Calculated properties

When the (001) surface of antipolar orthorhombic (Pbca) ZrO2 (long axis a, with water at a chemical potential of -1.0 eV from a free molecule's energy at 0 K, lowest termination found) is calculated with r²SCAN+rVV10 (remark: this method missed its lab check), the surface energy is 1.14 J/m². When the (001) surface of monoclinic (P21/c) HfO2 (with water at a chemical potential of -1.5 eV from a free molecule's energy at 0 K, lowest termination found) is calculated with r²SCAN+rVV10 (remark: this method missed its lab check), the surface energy is 1.54 J/m². When the (100) surface of tetragonal (P42/nmc) Hf0.5Zr0.5O2 (indexed on the primitive cell, with water at a chemical potential of -1.0 eV from a free molecule's energy at 0 K, lowest termination found) is calculated with r²SCAN+rVV10 (remark: this method missed its lab check), the surface energy is 1.13 J/m². We ran r²SCAN+rVV10 on the (001) surface of α-PbO2-type (Pbcn) TiO2 (bare, lowest termination found) (remark: not checked against measurements) and found that its surface energy is 1.55 J/m².